Simulation summary

When ordered AlAs<sub>0.5</sub>Sb<sub>0.5</sub> [No. 31] (uniaxial strain ε = -1.5% along [010]) is calculated with PBE+D3(BJ), the hole conductivity effective mass (directional harmonic mean) is 0.328 m0.
When HfSnS<sub>4</sub> [No. 156] (biaxially strained by -1% in the (0001) plane) is calculated with PBE+D3(BJ) (remark: doubtful), the hole conductivity effective mass (directional harmonic mean) is 0.398 m0.
We ran PBE on Cs<sub>2</sub>SnICl<sub>5</sub> [No. 107] (+3% biaxial strain parallel to (100), zero out-of-plane strain) and found that its hole conductivity effective mass (directional harmonic mean) is 1.442 m0, its energy relative to the unstrained structure is 2.670 meV/atom and its mean in-plane stress σ<sub>∥</sub> (positive = tensile) is 0.442 GPa.
When ordered Hf<sub>0.25</sub>Zr<sub>0.25</sub>Ti<sub>0.5</sub>O<sub>2</sub> [No. 44] is calculated with PBE, the hole conductivity effective mass (directional harmonic mean) is 2.327 m0.
We ran r2SCAN on In<sub>2</sub>O<sub>3</sub> [No. 164] (remark: doubtful) and found that its hole conductivity effective mass (directional harmonic mean) is 1.266 m0.
When a two-dimensional (2D) nanosheet of LiBiBr<sub>4</sub> (biaxial strain ε<sub>∥</sub> = +1%) is calculated with LDA (remark: doubtful), the hole conductivity effective mass (directional harmonic mean) is 1.249 m0.
When LaZrNO<sub>2</sub> [No. 51] (pressure: 5 GPa) is calculated with PBEsol (remark: doubtful), the hole conductivity effective mass (directional harmonic mean) is 0.591 m0.
When ordered Cs<sub>0.5</sub>Rb<sub>2.5</sub>AuGe<sub>4</sub> [No. 25] (-2.4% biaxial strain parallel to (001), zero out-of-plane strain) is calculated with PBEsol, the hole conductivity effective mass (directional harmonic mean) is 0.452 m0, the energy relative to the unstrained structure is 5.591 meV/atom and the mean in-plane stress σ<sub>∥</sub> (positive = tensile) is -1.115 GPa.
When B1 PbSe (pressure: 1 GPa) is calculated with LDA (VWN) (remark: doubtful: the gap is so narrow that the bands may be inverted), the hole conductivity effective mass (directional harmonic mean) is 0.097 m0. Experimentally, PbSe (Fm-3m) at ambient pressure has a hole mass of 0.34 m_e (weighted average).
When Li8ZrO6 [R-3] (at 9 GPa) is calculated with WC, the hole conductivity effective mass (directional harmonic mean) is 1.259 m0.
We ran PBEsol on SrSc<sub>2</sub>TiO<sub>6</sub> [No. 155] (remark: doubtful) and found that its hole conductivity effective mass (directional harmonic mean) is 1.567 m0.
We ran PBE on Ga3AlPAs3 [Cm] and found that its hole conductivity effective mass (directional harmonic mean) is 0.125 m0.